At the Boltzmann equation in the hybrid HSE06 level, V2SiO5 (space group I41/amd) shows a proportion of lattice thermal conductivity due to interband phonon tunnelling at 300 K (Boltzmann transport, HSE06) of 5.82 % and an average phonon linewidth-to-frequency ratio at 300 K from the Boltzmann transport equation with HSE06 of 1.40 %.

At the the spin-polarised Bethe-Salpeter equation (on G0W0's levels from HSE06) level, Ca2 Ni1 O6 W1 (space group Fm-3m, #225) shows a lowest crystal-field (d-d) exciton energy calculated with the BSE of 1.71 eV.

At the DFT (r2SCAN) level, Pt7CdSi2 (space group I4/mmm) shows a λ × mean-squared phonon energy of 77.4 meV² and an Allen-Dynes logarithmic average frequency ω_ln calculated with the r2SCAN functional of 12.0 meV.

According to DFT (r2SCAN), Co1 La2 Sb4 (space group P-4m2, #115) has an elastic shear modulus of 33 GPa and a Young's modulus E of 84 GPa.

At the DFT (r2SCAN) level, F1 O3 Ti1 Y1 (space group C2/m, #12) shows a κ_lat along the a axis at 300 K from the phonon Boltzmann equation in r2SCAN of 3.83 W/mK, a lattice thermal cond. κ_latt ∥ b (T = 300 K, r2SCAN, Boltzmann eq.) of 6.09 W/mK, a lattice contribution to the c-axis thermal conductivity at 300 K from Boltzmann transport theory at the r2SCAN level of 3.09 W/mK, a Λ_50 at 300 K (phonon BTE, r2SCAN) of 22.8 nm, a mean κ_lat at 300 K with no phonon–isotope scattering (r2SCAN phonon BTE) of 4.21 W/mK and a Γ_4ph/Γ_total of heat-carrying phonons at 300 K (r2SCAN, BTE) of 7.0 %.

At the Boltzmann equation in r2SCAN, with Tl's mass set to 69.7 level, Y2Sc2Tl2O (space group I4/mmm) (temperature: 300, mass of: Tl, mass: 69.7) shows a mean phonon Γ/ω at 300 K (r2SCAN BTE, atomic mass of one species altered) of 1.36 %, a share of κ_lat due to interband phonon tunnelling at 300 K (r2SCAN, Boltzmann equation, mass substitution on one element) of 1.82 %, a r2SCAN BTE 4ph share of heat-carrying phonon scattering at T = 300 K with mass substitution on one element of 11.9 % and a phonon mean free path at 50% cumulative lattice thermal conductivity at 300 K (BTE, r2SCAN, one element's mass changed) of 42.0 nm.

At the r2SCAN+rVV10 level, the (112) surface plane of Al2 As1 Sb1 (space group P-4m2, #115) shows an E_surf of 0.81 J m-2.

According to Boltzmann equation in the hybrid HSE06, In1 Mg2 O6 Sb1 (space group R3, #146) has a κ_L,max/κ_L,min at 300 K (HSE06, BTE) of 1.09, a κ_L along the lowest-κ direction at 300 K (HSE06, BTE) of 10.34 W/mK, a mean relative phonon linewidth at 300 K (HSE06) of 1.2 % and an average κ_L at 300 K (HSE06, BTE) of 10.67 W/mK.